First-principles data

[r2SCAN] Li2PtSn (P4_2/mmc): average volume per atom = 16 Å³/atom